Calculated properties

DFT (r2SCAN) gives orthorhombic Ba$_{2}$GeN$_{2}$ [Cmce] (at 300 K) (remark: metallic, and in good metals electrons carry most of the heat; the lattice part leaves out scattering by electrons, so may be too high) a phononic part of the thermal conductivity of 1.3 W/mK, an isotope-pure lattice thermal conductivity (LTC) of 1.3 W/mK, a lattice contribution to the thermal conductivity with 100 nm grains of 1.1 W/mK, a thermal diffusivity of the lattice of 0.77 mm²/s, a constant-volume heat capacity of 1.64 MJ/(m³ K) and a heat-capacity-weighted anharmonic phonon linewidth as a percentage of frequency of 4.6. DFT (r2SCAN) gives tetragonal NiAl$_{2}$S$_{4}$ [P4$_{1}$22] (at 300 K) a lattice thermal conductivity (κ$_{l}$) along [100] of 13 W/mK, a κ$_{lat}$ (b axis) of 13 W/mK and a lattice thermal conductivity along the c axis of 13 W/mK. DFT (r2SCAN) predicts that beryl (Be$_{3}$Al$_{2}$Si$_{6}$O$_{18}$) (at 600 K) has a lattice thermal conductivity (κ$_{l}$) along [100] of 7.0 W/mK, a κ$_{lat}$ (b axis) of 7.0 W/mK and a lattice thermal conductivity along the c axis of 9.2 W/mK. DFT (r2SCAN) gives BeSnN2 [Pna21] (at 300 K) a lattice thermal conductivity (κ$_{l}$) along [100] of 17 W/mK, a κ$_{lat}$ (b axis) of 22 W/mK and a lattice thermal conductivity along the c axis of 22 W/mK. DFT (r2SCAN) predicts that orthorhombic tantalum(V) oxide (Ta$_{2}$O$_{5}$) [Pmmn] (at 300 K) has a phononic part of the thermal conductivity of 11 W/mK, an isotope-pure lattice thermal conductivity (LTC) of 11 W/mK, a lattice contribution to the thermal conductivity with 100 nm grains of 8.7 W/mK, a thermal diffusivity of the lattice of 4.8 mm²/s, a constant-volume heat capacity of 2.28 MJ/(m³ K) and a heat-capacity-weighted anharmonic phonon linewidth as a percentage of frequency of 2.7. When Ta2O5 (phase not stated) is measured, the thermal conductivity is 0.2 W/(m K) (thin film coating, photothermal displacement). DFT (r2SCAN) predicts that tetragonal Ba$_{8}$Zr$_{3}$Sb$_{4}$O$_{24}$ [I4/mmm] (at 600 K) has a lattice thermal conductivity (κ$_{l}$) along [100] of 2.3 W/mK, a κ$_{lat}$ (b axis) of 2.3 W/mK and a lattice thermal conductivity along the c axis of 2.1 W/mK. r²SCAN+U gives monoclinic SrNiSi$_{2}$O$_{6}$ [C2/c] (at 300 K) a lattice thermal conductivity (κ$_{l}$) along [100] of 6.0 W/mK, a κ$_{lat}$ (b axis) of 4.7 W/mK and a lattice thermal conductivity along the c axis of 7.6 W/mK. r²SCAN+U gives 2H-AgFeO2 [P63/mmc] (at 300 K) a phononic part of the thermal conductivity of 21 W/mK, an isotope-pure lattice thermal conductivity (LTC) of 21 W/mK, a lattice contribution to the thermal conductivity with 100 nm grains of 13 W/mK, a thermal diffusivity of the lattice of 7.7 mm²/s, a constant-volume heat capacity of 2.70 MJ/(m³ K) and a heat-capacity-weighted anharmonic phonon linewidth as a percentage of frequency of 1.6. DFT (r2SCAN) predicts that Ca3P3N7 [P2/c] (at 300 K) has a phononic part of the thermal conductivity of 1.9 W/mK, an isotope-pure lattice thermal conductivity (LTC) of 1.9 W/mK, a lattice contribution to the thermal conductivity with 100 nm grains of 1.8 W/mK, a thermal diffusivity of the lattice of 0.86 mm²/s, a constant-volume heat capacity of 2.17 MJ/(m³ K) and a heat-capacity-weighted anharmonic phonon linewidth as a percentage of frequency of 6.5. r²SCAN+rVV10 gives rhombohedral MnGe$_{2}$Te$_{4}$ [R-3m] (at 300 K) (remark: metallic, and in good metals electrons carry most of the heat; the lattice part leaves out scattering by electrons, so may be too high) a lattice thermal conductivity (κ$_{l}$) along [100] of 4.4 W/mK, a κ$_{lat}$ (b axis) of 4.4 W/mK and a lattice thermal conductivity along the c axis of 0.62 W/mK. DFT (r2SCAN) gives tetragonal Si$_{3}$C [P-4m2] (at 600 K) (remark: metallic, and in good metals electrons carry most of the heat; the lattice part leaves out scattering by electrons, so may be too high) a phononic part of the thermal conductivity of 37 W/mK, an isotope-pure lattice thermal conductivity (LTC) of 37 W/mK, a lattice contribution to the thermal conductivity with 100 nm grains of 21 W/mK, a thermal diffusivity of the lattice of 14 mm²/s, a constant-volume heat capacity of 2.57 MJ/(m³ K) and a heat-capacity-weighted anharmonic phonon linewidth as a percentage of frequency of 1.1. r²SCAN+rVV10 gives monoclinic PtGeO$_{4}$ [C2/m] (at 300 K) a phononic part of the thermal conductivity of 60 W/mK, an isotope-pure lattice thermal conductivity (LTC) of 61 W/mK, a lattice contribution to the thermal conductivity with 100 nm grains of 25 W/mK, a thermal diffusivity of the lattice of 23 mm²/s, a constant-volume heat capacity of 2.57 MJ/(m³ K) and a heat-capacity-weighted anharmonic phonon linewidth as a percentage of frequency of 0.76.